According to transition-state theory on RPBE with PBEsol's prefactor, a single Hf adatom at a type-A step edge (square microfacet) of Pd(111) (remark: the same calculation in r2SCAN+rVV10 missed its lab check on barriers; the adatom is metastable, as it's lower once it enters or rearranges the surface; the slab's magnetism may be an artefact; only a scale, as the barrier is under 3 kT) has a hop frequency per pathway on the terrace at 25 °C of 1.5e+11 s⁻¹, a hop frequency per pathway on the terrace at 100 °C of 2.6e+11 s⁻¹, a hop frequency per pathway on the terrace at 250 °C of 4.9e+11 s⁻¹ and a hop frequency per pathway on the terrace at 400 °C of 6.9e+11 s⁻¹.

At the transition-state theory on r²SCAN+rVV10 level, a single Mg adatom at an A step (with a square microfacet) of Cu(111) (remark: this method missed its lab check on barriers; only a scale, as the barrier is under 3 kT) shows a hop frequency per pathway on the terrace at 25 °C of 6.8e+11 s⁻¹, a hop frequency per pathway on the terrace at 100 °C of 8.4e+11 s⁻¹, a hop frequency per pathway on the terrace at 250 °C of 1.1e+12 s⁻¹ and a hop frequency per pathway on the terrace at 400 °C of 1.2e+12 s⁻¹.

At the transition-state theory on PBEsol level, a single Al adatom at a triangular-microfacet step edge (B step) on the (111) face of Rh (remark: the same calculation in r2SCAN+rVV10 missed its lab check on barriers) shows a hop frequency per pathway on the terrace at 25 °C of 2.3e+09 s⁻¹, a hop frequency per pathway on the terrace at 100 °C of 1e+10 s⁻¹, a hop frequency per pathway on the terrace at 250 °C of 5.7e+10 s⁻¹ and a hop frequency per pathway on the terrace at 400 °C of 1.5e+11 s⁻¹.

At the transition-state theory on r²SCAN+rVV10 level, a single Ag adatom at a type-A step edge (square microfacet) of Au(111) (remark: this method missed its lab check on barriers; only a scale, as the barrier is under 3 kT) shows a hop frequency per pathway on the terrace at 250 °C of 1.2e+11 s⁻¹ and a hop frequency per pathway on the terrace at 400 °C of 2e+11 s⁻¹.

At the transition-state theory on PBEsol level, a single Ru adatom at a close-packed step of V(110) (remark: the same calculation in r2SCAN+rVV10 missed its lab check on barriers) shows a hop frequency per pathway on the terrace at 25 °C of 5.1e+06 s⁻¹, a hop frequency per pathway on the terrace at 100 °C of 6.6e+07 s⁻¹, a hop frequency per pathway on the terrace at 250 °C of 1.2e+09 s⁻¹ and a hop frequency per pathway on the terrace at 400 °C of 6.1e+09 s⁻¹.

At the transition-state theory on RPBE with r²SCAN+rVV10's prefactor level, an isolated Co adatom at a close-packed step edge of Ir(100) (remark: the same calculation in r2SCAN+rVV10 missed its lab check on barriers) shows a hop frequency per pathway on the terrace at 25 °C of 0.020 s⁻¹, a hop frequency per pathway on the terrace at 100 °C of 16 s⁻¹, a hop frequency per pathway on the terrace at 250 °C of 32000 s⁻¹ and a hop frequency per pathway on the terrace at 400 °C of 2.2e+06 s⁻¹.

At the transition-state theory on PBEsol level, a single Ag adatom at a triangular-microfacet step edge (B step) on the (111) face of Pt (remark: the same calculation in r2SCAN+rVV10 missed its lab check on barriers; only a scale, as the barrier is under 3 kT) shows a hop frequency per pathway on the terrace at 250 °C of 1.1e+11 s⁻¹ and a hop frequency per pathway on the terrace at 400 °C of 2e+11 s⁻¹.

At the transition-state theory on RPBE with r²SCAN+rVV10's prefactor level, a single Rh adatom at a close-packed step of Ag(100) (remark: the same calculation in r2SCAN+rVV10 missed its lab check on barriers; the adatom is metastable, as it's lower once it enters or rearranges the surface) shows a hop frequency per pathway on the terrace at 25 °C of 0.0024 s⁻¹, a hop frequency per pathway on the terrace at 100 °C of 2.7 s⁻¹, a hop frequency per pathway on the terrace at 250 °C of 8200 s⁻¹ and a hop frequency per pathway on the terrace at 400 °C of 700000 s⁻¹.

According to transition-state theory on PBEsol with r²SCAN+rVV10's prefactor, a single Ag adatom at a type-A step edge (square microfacet) of Re(0001) (remark: the same calculation in r2SCAN+rVV10 missed its lab check on barriers) has a hop frequency per pathway on the terrace at 25 °C of 1.4e+10 s⁻¹ and a hop frequency per pathway on the terrace at 100 °C of 3.5e+10 s⁻¹.

At the transition-state theory on r²SCAN+rVV10 with RPBE's prefactor level, an isolated Fe adatom at a close-packed step edge of Ni(100) (remark: this method missed its lab check on barriers) shows a hop frequency per pathway on the terrace at 25 °C of 2.8 s⁻¹, a hop frequency per pathway on the terrace at 100 °C of 760 s⁻¹, a hop frequency per pathway on the terrace at 250 °C of 450000 s⁻¹ and a hop frequency per pathway on the terrace at 400 °C of 1.6e+07 s⁻¹.